Calculated properties

Cd3 Pd5 [No. 139] was studied in r²SCAN+rVV10, where its heat of formation equals -0.40 eV per atom. Experimentally, Cu1 Ga1 Ge1 S4 (tetragonal) has a density of 3.88 g/cm³ (calculated from lattice parameters, X-ray). Within r2SCAN, Cu1 Ga1 Ge1 S4 [No. 82] is found to have a theoretical density of 3.93 g cm⁻³, a decomposition energy (negative if stable) of 2 meV per atom and an E_coh per atom of 3.76 eV per atom. Within r²SCAN+rVV10, Ba2 Mn1 S3 [No. 62] is found to have a theoretical density of 4.39 g cm⁻³, a decomposition energy (negative if stable) of -14 meV per atom and an E_coh per atom of 4.90 eV per atom. the Ir2 O1 Sc6(1 0 -4) surface [No. 14] was studied in r2SCAN, where its work function equals 3.38 eV. Within optB86b-vdW, Bi2 S3 Sb2 [No. 166] is found to have a theoretical density of 6.56 g cm⁻³, a decomposition energy (negative if stable) of 24 meV per atom and a Fermi-level density of states of 0.03 per eV per atom. O8 V2 Zn3 [No. 64] was studied in HSE06, where its heat of formation equals -2.02 eV per atom. Within HSE06+D3, SmPt3H3 [P63/mmc] is found to have a heat of formation of -0.65 eV per atom. ordered ZnSn0.5Ge0.5P2 [No. 82] was studied in perturbation theory (r²SCAN), where its ε_∞ (AMSET input) equals 10.6.